Task: estimate the r2SCAN+rVV10 result for the reaction O-H* + Si2Cl6 → O-Si(SiCl3)Cl2* + HCl (first ligand exchange; SiCl3 = trichlorosilyl) on amorphous HfO2 with 6.7 OH per nm² (1.19 nm² cell) (remark: one patch of a glass that a learned potential made; other bonds change too; the saddle covers only part of the step).
Answer: zero-point correction to the activation barrier (from the adsorbed state) -0.02 eV and zero-point correction to the transition-state energy (relative to the separated reactants) 0.02 eV

Task: estimate the r2SCAN molecular dynamics result for the recoil ejection of WH from the surface of initially clean W(110) with 10.6 H atoms added per nm² (11.46 eV outward recoil normal to the surface applied to all of WH including shared ligands, one trajectory, 10 W-W, 2 W-H, 2 H-W bonds to the surface, W 1.06 Å below the highest atom, A = 0.85 nm², T = 0 K).
Answer: gain in potential energy (at 170.28 fs) 9.94 eV, gain in potential energy (at 222.61 fs) 10.04 eV and gain in potential energy (at 281.18 fs) 10.01 eV

Task: estimate the r2SCAN with semicore states result for an O atom (bonded to 1 In and 2 Zn at 1.91 to 2.07 Å) in indium zinc oxide (amorphous, 5 In per 1 Zn) (defect-free quenched configuration #3) (remark: such values missed their lab check; a learned potential made the glass).
Answer: quadrupole coupling C_Q of ¹⁷O 4.40 MHz

Q: What does r²SCAN give for an In atom (bonded to 6 O; to 5 O without the defect; 3.56 Å from the defect) at interstitial H (charge -1; as a hydroxyl; nearest metals Ga at 2.3 Å, In at 2.5 Å, In at 2.5 Å, In at 2.8 Å and Ga at 3.1 Å) in amorphous In-Ga oxide (In:Ga = 1:2) (remark: such values missed their lab check, which had only other elements; a learned potential made the glass; metals trap two of the electrons, and in HSE06 such forms are almost never as stable as charge +1; includes a lasting rearrangement of the glass)?
A: The quadrupole coupling C_Q of ¹¹⁵In is 103 MHz and the field-gradient asymmetry η is 0.53.

Task: estimate the LAK on r2SCAN geometries result for an H atom (neighbours Ga at 1.54 Å (which has 3 O); nearest O at 2.50 and 2.58 Å) at interstitial H (charge -1; as H on metal; nearest metals Ga at 1.5 Å, Ga at 2.6 Å, Ga at 2.6 Å, In at 2.9 Å and Zn at 3.2 Å) in amorphous In-Ga-Zn oxide (In:Ga:Zn = 1:4:1) (remark: such values missed their lab check, which had only other elements; a learned potential made the glass; usually not the lowest form at this charge; includes a lasting rearrangement of the glass).
Answer: quadrupole coupling C_Q of ²H 0.082 MHz and field-gradient asymmetry η 0.05

Task: estimate the HSE06 result for a Ge atom (bonded to 3 Si at 2.41 to 2.56 Å; 2.1 Å from the defect's centre; 0.7 Å into the Si0.5Ge0.5 from the interface) at a Si vacancy (charge 0; 2.1 Å into the Si0.5Ge0.5 from the interface) in a stack of pseudomorphic Si0.5Ge0.5/Si(001) (remark: one small model of the interface).
Answer: intrinsic-atomic-orbital (IAO) charge of Ge (ground state) -0.09 e

Task: estimate the r2SCAN+rVV10 result for polar o-Hf0.5Zr0.5O2 with 6.25% of the cations replaced by Li and 4.69% of the O sites left vacant as compensation (zero stress, single Hf15Zr15Li2O61 SQS, single domain, axis 1 ∥ long axis, axis 3 ∥ P (fluorite reference)) (remark: not checked against measurements; the polar phase is strongly distorted; functionals disagree widely).
Answer: piezoelectric constant e33 0.76 C/m²

Q: What does r2SCAN+rVV10 give for ZrO2 (polar orthorhombic, No. 29) doped with Ca and Nb on 3.12% and 6.25% of the cation sites respectively (fully relaxed, single Zr29Nb2CaO64 SQS)?
A: The mean polar displacement of the anions from their fluorite sites is 0.288 Å.

Q: What does transition-state theory on rev-vdW-DF2//r2SCAN+rVV10 give for the etch step *Ga + *NH2 + HF(g) + NH3(g) → *Ga-F + NH3(g) + NH3(g) (HF turning NH2 into NH3, with NH3 as the proton's relay) on GaN(0001) with every outermost Ga singly capped (NH2:NH3 = 3:1) (in-plane supercell area: 1.05 nm2) (remark: not checked against measurements; the polar slab has an unscreened field)?
A: The log10 of the rate constant of crossing the barrier in s⁻¹ (from an intermediate, 25 °C) is -10.4, the log10 of the rate constant of crossing the barrier in s⁻¹ (from an intermediate, 250 °C) is -0.2 and the log10 of the rate constant of crossing the barrier in s⁻¹ (from an intermediate, 600 °C) is 5.1.

Q: What does PBEsol ΔSCF on r2SCAN+rVV10 geometries give for a Si atom (bonded to 2 O and 2 C) of intact adsorbed SiMe2(OMe)2 on pristine copper (111) substrate (coverage = 1.14/nm2) (remark: not checked against measurements; the hole is probably overscreened in this small cell)?
A: The core-level Si 2p3/2 binding-energy shift (relative to Si bonded to 2 O and 2 C in gaseous SiMe2(OMe)2, after adding the adsorbate-free surface's work function) is 0.25 eV.

Q: What does rev-vdW-DF2//r2SCAN+rVV10 give for a neutral Si atom on Sb's site in adsorbate-free GaSb(110) (1.58 nm² simulation cell) (remark: r2SCAN+rVV10 missed its lab check)?
A: The segregation energy from the sixth atomic layer to the top atomic layer (negative if favourable) is 0.72 eV, the segregation energy from the sixth atomic layer to the second atomic layer (negative if favourable) is 0.07 eV, the segregation energy from the sixth atomic layer to the third atomic layer (negative if favourable) is 0.08 eV and the segregation energy from the sixth atomic layer to the fourth atomic layer (negative if favourable) is 0.00 eV.

Task: estimate the HSE06 result for Ge on Al's site in Ga7AlAs8 (F-43m) (an ordered alloy, with the pure elements as reservoirs) (remark: not checked against measurements).
Answer: formation energy with Fermi level in mid gap 1.38 eV, most stable charge with Fermi level in mid gap 1 e and formation energy with Fermi level at valence band top (charge +1) 0.64 eV

Task: estimate the RPBE result for diffusion of the pair of substitutional Mn and a vacancy on Al sites along the Σ5 (310)[001] symmetric tilt grain boundary in CsCl-type IrAl (remark: not checked against measurements).
Answer: segregation energy from the same defect in bulk IrAl (negative if bound) 0.38 eV

Q: What does DD-RSH-CAM give for strontium replacing aluminum (SrAl) in InAl3As4 (P-43m) (alloy with an ordered atomic arrangement)?
A: The distance from the Sr atom to its nearest neighbour, As (charge 0) is 2.89 Å, the displacement of the Sr atom from the lattice site (charge 0) is 0.50 Å, the distance from the Sr atom to its nearest neighbour, As (charge -1) is 2.86 Å and the displacement of the Sr atom from the lattice site (charge -1) is 0.09 Å.

Q: What does RPBE at r2SCAN's lattice give for the carbon-carbon pair (C_i–C_i) in diamond (carbon) (charge 0, C1 symmetry, local vibrational mode: the 2nd highest of 5 found about its light atoms) (remark: the defect has a further local mode, which wasn't calculated)?
A: The harmonic wavenumber is 1845 cm-1.

Task: estimate the LAK on r2SCAN geometries result for an O atom (neighbours Ga at 1.96 Å (which has 5 O), In at 2.19 Å (6 O), In at 2.19 Å (5 O), In at 2.32 Å (7 O); 3.99 Å from the defect) at an O vacancy with one H 2.6 Å away (charge -1; as H on metal; the missing O was bonded to 3 In and 1 Zn; the metals nearest to the vacant site are Ga at 1.7 Å, In at 1.7 Å, In at 2.5 Å, In at 2.9 Å and Zn at 3.2 Å) in amorphous In-Ga-Zn-O (In:Ga:Zn = 4:1:1) (remark: such values missed their lab check; a learned potential made the glass; metals trap two of the electrons, and in HSE06 such forms are almost never as stable as charge +1; the sign means little, as η is near 1).
Answer: quadrupole coupling C_Q of ¹⁷O -2.32 MHz and field-gradient asymmetry η 0.77

Q: What does HISS give for an interstitial H atom near the interface of a HfO2 layer on Ge(001) (0.4 Å into the Ge from interface 2, the lower (001) face of Ge against HfO2, bonded to 1 O at charge +1, bonded to 1 O at charge -1) (remark: one site in one model; one charge is only metastable; includes a wider rearrangement of the stack; the H stays a proton, with its electrons on the stack's own atoms; its depth differs with its charge; the same calculation in HSE06 missed its lab check)?
A: The transition level above valence band of Ge (+1/-1) is 1.27 eV.

Task: estimate the r²SCAN result for an O atom (bonded to 1 In and 3 Zn; 3.43 Å from the defect) at an O vacancy holding one H (charge -1; as H on metal; the missing O was bonded to 1 Ga and 2 Zn; nearest metals Ga at 1.6 Å, Zn at 1.7 Å, Zn at 2.3 Å, Zn at 3.1 Å and Zn at 3.2 Å) in amorphous In-Ga-Zn oxide (In:Ga:Zn = 1:1:4) (remark: such values missed their lab check; a learned potential made the glass; metals trap two of the electrons, and in HSE06 such forms are almost never as stable as charge +1).
Answer: quadrupole coupling C_Q of ¹⁷O 3.74 MHz and field-gradient asymmetry η 0.75

Q: What does ωB97X-V give for the transition structure for formation of WH2(O)F2 and AlH2F via gas-phase ligand exchange of WH(O)F3 with AlH3 (on the singlet potential energy surface)?
A: The magnitude of the imaginary frequency is 88 cm-1, the O-Al distance (additional bond between the two reactants) is 1.76 Å, the O-Al Mayer bond order (additional bond between the two reactants) is 0.87 and the total Hirshfeld charge on the first reactant's atoms is -0.26 e.

Task: estimate the r2SCAN+rVV10 result for a shorted capacitor of polar (Pca21) Hf0.5Zr0.5O2 (001) between V(110) electrodes (8 cation planes thick, ordered alloy, bcc V strained to fit the film, abrupt single-domain model, polarization counted from cubic fluorite, polarized from bottom to top, with one O moved from the film's outermost layer into the electrode at the top interface, one per 79 Å², neutral cell) (remark: this method missed its lab check).
Answer: energy to move that O into the electrode 0.44 eV

Task: estimate the DD-PBE0 result for diffusion of the interstitial H along the Σ19 (331)[1-10] symmetric tilt grain boundary in diamond-cubic Si (defect charge -1) (remark: not checked against measurements; no finite-size charge correction).
Answer: migration barrier (along [1-10]) 0.21 eV

Task: estimate the r²SCAN result for Mo at the coincidence interface of Rh(111) with N-terminated TiN(111) (substituting on the most compressed Rh site, one solute atom per 1.00 nm², matched at 16:13 surface cells, rotated by 13.9°, TiN strained by -0.4% and -0.4%) (remark: not checked against measurements; an idealized interface, with no sites tried inside the TiN).
Answer: segregation energy from a substitutional site in bulk Rh (negative if bound) -0.31 eV

Q: What does HSE06 give for the titanium interstitial (Ti_i) in zinc-blende cadmium telluride (F-43m) (remark: a lower state may be missing; this method missed its lab check on levels)?
A: The emission width at 300 K (hole capture at charge +1) is 0.25 eV.

Q: What does harmonic transition-state theory on rev-vdW-DF2 give for Ir(100): cyclo[C(CH3)CH(O)CHCCH]* → cyclo[C(CH3)CCCHCH(O)]* + H* (remark: this method missed its lab check on barriers)?
A: The log10 of the forward rate constant in s⁻¹ (200 °C) is 9.2, the log10 of the forward rate constant in s⁻¹ (300 °C) is 9.9, the log10 of the forward rate constant in s⁻¹ (400 °C) is 10.4 and the log10 of the backward rate constant in s⁻¹ (300 °C, per site at unit coverages) is 8.1.

Q: What does optB86b-vdW give for ZrSSe on ZrSe2 with the S plane at the interface (S-Zr-Se upward), sliding from AbC AbC to AbC BcA stacking (stacking order: bottom → top, anions: uppercase, in-plane lattices: strained to match) (remark: not checked against measurements; sensitive to the choice of valence shells)?
A: The interlayer binding energy (in AbC AbC stacking) is 22.43 meV/Å², the sliding barrier (out of AbC AbC stacking) is 33.65 meV per unit cell, the sliding barrier per area (out of AbC AbC stacking) is 2.786 meV/Å², the sliding barrier (out of AbC BcA stacking) is 2.46 meV per unit cell and the peak interlayer shear stress (out of AbC AbC stacking) is 490 MPa.

Task: estimate the RPBE//r2SCAN+rVV10 result for the reaction HBr(g) → Br(surface) + 1/2 H2(g) on initially clean Nb(110) after adsorption of 6.5 Br atoms per nm² (in-plane supercell area: 0.92 nm2) (remark: r2SCAN+rVV10 missed its lab check).
Answer: mean reaction energy (from zero up to this coverage) -2.08 eV

Q: What does rev-vdW-DF2 give for COOH adsorbed on the Mo(321) surface with 2.4 preadsorbed Cp ligands per nm² (periodic surface cell of 1.67 square nanometres) (remark: this method missed its lab check on clean surfaces; the layer has a lower arrangement that the search missed; the clean surface's cell may differ in width)?
A: The change in adsorption energy from the clean surface (positive if weaker) is 0.33 eV.

Task: estimate the PBE0-D3(BJ)//ωB97X-D3(BJ) result for the pre-reaction complex of the gas-phase ligand exchange ZrH2Cl2 + AlH3 → ZrH3Cl + AlH2Cl (2S+1 = 1) (remark: not checked against measurements).
Answer: enthalpy at 298 K relative to the separated reactants -186.2 kJ/mol

Task: estimate the PBEsol result for interstitial Au in wurtzite BeO (P63mc) (in the lowest form on its migration path) (remark: a rival form or path lies close; not checked against measurements).
Answer: lowest principal value of the elastic dipole (positive if it expands the crystal) (charge +1, Fermi level at the valence band top) 26.7 eV, middle principal value of the elastic dipole (positive if it expands the crystal) (charge +1, Fermi level at the valence band top) 35.0 eV and highest principal value of the elastic dipole (positive if it expands the crystal) (charge +1, Fermi level at the valence band top) 40.6 eV

Q: What does r2SCAN+rVV10 give for monoclinic P21/c ZrO2 (001) sandwiched between O-terminated RuO2(100) electrodes under short-circuit conditions (8 cation planes thick, clamped to the polar phase's lattice, twofold axis a along the polar phase's long axis, rutile RuO2 strained to fit the film, abrupt single-domain model) (remark: the same calculation in HSE06 missed its lab check; an electrode reconstructed)?
A: The electron barrier (mean of both interfaces) is 2.56 eV and the hole barrier (mean of both interfaces) is 1.62 eV.

Q: What does r2SCAN+rVV10 give for the band of the bend of CH bonded to two C and Ru (mixed with the C-C stretch of CH bonded to two C and Ru; the 2nd highest in wavenumber of 7 such; 2 modes per cell) at the reacting site after the step RuCp2 → Ru(C5H5)* + C5H5* on pristine Ru(0001) slab (slab model with a cell area of 1.0 nm²) (remark: such values missed their lab check in r2SCAN+rVV10; the product may have lower forms)?
A: The harmonic wavenumber (intensity-weighted mean) is 1367 cm-1 and the harmonic wavenumber with D in place of H is 1247 cm-1.

Task: estimate the r2SCAN+rVV10 result for the etch step F(g) → F (on the site's own Ge), with the surface's Ge-Ge parted (the first reaction of F• near the Ge-Ge back bond of (*Ge)(*GeF)GeF2; once the site has reacted with 1 F2) on Ge(110) with every top Ge atom bearing a single F (in-plane supercell area: 1.36 nm2).
Answer: length of the new Ge-F bond in the product 1.72 Å